Formula  Space group  Case  Theory  E$_g$ (HSE06 starting point for G₀W₀) [eV]
Rb$_2$MnF$_4$  I4/mmm  start: HSE06  DFT (HSE06)  4.95